Computed values

crystal	space group	case	functional	remark	energy of substitution [eV]
AlAu3Y2Zn4	P-4m2, no. 115	Ni_Zn (site 3 of 3), 1 in 16	r2SCAN	-	0.11
Co2SiY5	Fmmm, no. 69	Fe_Co (site 1 of 2), 1 in 8	HSE06	doubtful: the cells may be in different spin or electronic states, so their differences needn't come from the stated change	-4.12
AlB2-type B2Hf	P6/mmm, no. 191	F_B, 1 in 16	SevenNet-0 (machine-learned potential)	-	1.25
AlNTi2 MAX phase	-	Mo_Al, 1 in 8	r²SCAN+SOC	-	1.35
PtNi3CuAl3	P4mm	Rh substituting for Pt, 1 in 4	LDA	doubtful: it includes the strain energy of another functional's geometry	0.14
O6Pb2TiZr	Cm, no. 8	Sb_Zr, 1 in 4	LDA	doubtful: it includes the strain energy of another functional's geometry	8.04
Ga3Rh2Sr2	C2/m, no. 12	Ni_Rh, 1 in 8	r2SCAN	-	0.84
TiAg2Al9	P4/mmm	Au substituting for Ag, 1 in 8	PET-OMAD-S (machine-learned potential)	-	-0.69